According to r²SCAN+rVV10, iodoethane adsorbed on amorphous HfO2 with 6.7 OH per nm² (1.19 nm² cell) (remark: not checked against measurements; one patch of a glass that a learned potential made) has an adsorption energy for molecular (undissociated) adsorption, negative if favorable of -0.84 eV.
At the rev-vdW-DF2//r²SCAN+rVV10 level, tetrakis(dimethylamido)titanium adsorbed on a full inhibitor layer of acetylacetone (enol) (bound by Hacac → C5H7O2* + ½ H2; 2.5 per nm²) on clean (0001) facet of Ru (surface cell area 1.57 nm²) (remark: not checked against measurements) shows an adsorption energy for molecular (undissociated) adsorption, negative if favorable of -0.78 eV.
At the r²SCAN+rVV10 level, Mo(CO)6 adsorbed on a full inhibitor layer of trimethoxy(phenyl)silane (bound by SiPh(OMe)3 + H* → SiC8H11O2* + CH4O; 2.1 per nm²), less one molecule per cell, on OH-terminated amorphous SiO₂ (4.1 OH nm⁻²) (surface cell area 1.45 nm²) (remark: not checked against measurements; one patch of a glass that a learned potential made; the reference layer relaxed to a lower form; the slab has a lower form) shows an adsorption energy for molecular (undissociated) adsorption, negative if favorable of -0.74 eV.
According to optB88-vdW//r²SCAN+rVV10, MoF6 adsorbed on bare amorphous Al₂O₃ substrate (surface cell area 1.11 nm²) (remark: not checked against measurements; one patch of a glass that a learned potential made; the adsorbed molecule has a nearly broken bond) has an adsorption energy for molecular (undissociated) adsorption, negative if favorable of -2.32 eV.
According to optB88-vdW//r²SCAN+rVV10, bis(ethylcyclopentadienyl)ruthenium adsorbed on a full inhibitor layer of acetic acid (bound by AcOH → C2H3O2* + ½ H2; 5.6 per nm²), less one molecule per cell, on bare (100) face of TiN (surface cell area 1.78 nm²) (remark: not checked against measurements; its electronic state is in doubt) has an adsorption energy for molecular (undissociated) adsorption, negative if favorable of -1.48 eV.
According to r²SCAN+rVV10, methoxo(methyl)bis(methylcyclopentadienyl)hafnium adsorbed on bare Cu(111) (1.48 nm² cell) has an adsorption energy for molecular (undissociated) adsorption, negative if favorable of -1.19 eV.
At the rev-vdW-DF2//r²SCAN+rVV10 level, (cyclopentadienyl)tris(dimethylamido)hafnium adsorbed on a full inhibitor layer of aniline (bound by aniline → C6H6N* + ½ H2; 2.0 per nm²) on bare W(110) (1.48 nm² cell) (remark: not checked against measurements; its electronic state is in doubt) shows an adsorption energy for molecular (undissociated) adsorption, negative if favorable of -0.95 eV.
At the HSE06-D3(BJ)//r²SCAN+rVV10 level, Mo(CO)6 adsorbed on a full inhibitor layer of CF3COOH (bound by CF3COOH + NH2* → C2O2F3* + NH3; 3.4 per nm²) on non-crystalline Si₃N₄ with 4.3 surface NH₂ and 4.3 surface NH per square nanometer (surface cell area 1.16 nm²) (remark: not checked against measurements; one patch of a glass that a learned potential made; the slab has a lower form) shows an adsorption energy for molecular (undissociated) adsorption, negative if favorable of -0.48 eV.
According to rev-vdW-DF2//r²SCAN+rVV10, Mo(CO)6 adsorbed on a full inhibitor layer of benzotriazole (bound by benzotriazole → C6H5N3*; 2.0 per nm²) on clean (110) facet of Mo (surface cell area 1.54 nm²) (remark: not checked against measurements) has an adsorption energy for molecular (undissociated) adsorption, negative if favorable of -0.50 eV.